Simulation summary

PBEsol ΔSCF on r2SCAN+rVV10 geometries run on bare, unpassivated (0001) surface of the α polymorph of Al2O3, surface Al atom (bonded to 3 O, and to F of the adsorbate; 0.4 Å above the adsorbate-free surface's top heavy atom) beside intact adsorbed SiF2, surface concentration Γ = 0.73 nm⁻² (remark: its lab check passed, but had no case like this; partly dissociated, with a bond stretched by over 18%; at best metastable, as a reacted form is lower) finished: Al 2p3/2 core-level shift with respect to the substrate line = 0.78 eV
PBEsol ΔSCF on r2SCAN+rVV10 geometries run on O-terminated TiN(111) (1 ML of O on the sites of the next N layer, with H on one third of the O atoms), Al atom (in C2H6Al; bonded to 2 C, and to 2 O of the surface) of the adsorbed product of the step O-H* + AlMe3 → O-AlMe2* + CH4, surface concentration Γ = 1.08 nm⁻² (remark: not checked against measurements; an idealized termination; the product may have lower forms) finished: core-level Al 2p3/2 binding-energy shift (relative to Al bonded to 3 C in gaseous AlMe3, after adding the adsorbate-free surface's work function) = -2.25 eV